{"formula": "SrCu2SiSe4", "sg": "P3121, No. 152", "xc": "r2SCAN+rVV10", "mean surface energy of the equilibrium shape [J/m²]": 0.58, "share of the equilibrium shape on its main form of face [%]": 39, "flatness of the equilibrium shape": 1, "elongation of the equilibrium shape": 1.14, "sphericity of the equilibrium shape": 0.93, "formation energy of a 5 nm particle [eV per atom]": -0.763}
{"formula": "LiPdH2", "sg": "I41/amd", "xc": "r2SCAN", "mean surface energy of the equilibrium shape [J/m²]": 0.66, "share of the equilibrium shape on its main form of face [%]": 48, "flatness of the equilibrium shape": 1, "elongation of the equilibrium shape": 1.26, "sphericity of the equilibrium shape": 0.93, "formation energy of a 5 nm particle [eV per atom]": -0.346}
{"formula": "Hf2Si3Se", "sg": "Cmcm, No. 63", "xc": "r2SCAN", "mean surface energy of the equilibrium shape [J/m²]": 0.46, "share of the equilibrium shape on its main form of face [%]": 79, "flatness of the equilibrium shape": 7.15, "elongation of the equilibrium shape": 1.08, "sphericity of the equilibrium shape": 0.51, "formation energy of a 5 nm particle [eV per atom]": -0.714}
{"formula": "TlBiSn6Te8", "sg": "Fm-3m, No. 225", "xc": "r2SCAN+rVV10", "mean surface energy of the equilibrium shape [J/m²]": 0.34, "flatness of the equilibrium shape": 1, "elongation of the equilibrium shape": 1, "sphericity of the equilibrium shape": 0.93, "formation energy of a 5 nm particle [eV per atom]": -0.201}
{"formula": "KGaGe", "sg": "P4/nmm", "xc": "r2SCAN+rVV10", "mean surface energy of the equilibrium shape [J/m²]": 0.34, "share of the equilibrium shape on its main form of face [%]": 57, "flatness of the equilibrium shape": 2.54, "elongation of the equilibrium shape": 1, "sphericity of the equilibrium shape": 0.77, "formation energy of a 5 nm particle [eV per atom]": -0.144}
{"formula": "SrRu4O12", "sg": "P2/m", "xc": "r2SCAN", "mean surface energy of the equilibrium shape [J/m²]": 0.25, "share of the equilibrium shape on its main form of face [%]": 41, "flatness of the equilibrium shape": 1.62, "elongation of the equilibrium shape": 1.19, "sphericity of the equilibrium shape": 0.85, "formation energy of a 5 nm particle [eV per atom]": -1.176}
{"formula": "Y3Ge2Te", "sg": "Pmmn", "xc": "r2SCAN", "mean surface energy of the equilibrium shape [J/m²]": 0.41, "share of the equilibrium shape on its main form of face [%]": 64, "flatness of the equilibrium shape": 3.69, "elongation of the equilibrium shape": 1.04, "sphericity of the equilibrium shape": 0.67, "formation energy of a 5 nm particle [eV per atom]": -1.060}
{"formula": "KNaCaLu4O8", "sg": "P21/m, No. 11", "xc": "r2SCAN", "mean surface energy of the equilibrium shape [J/m²]": 0.65, "share of the equilibrium shape on its main form of face [%]": 54, "flatness of the equilibrium shape": 2.79, "elongation of the equilibrium shape": 1.03, "sphericity of the equilibrium shape": 0.72, "formation energy of a 5 nm particle [eV per atom]": -3.189}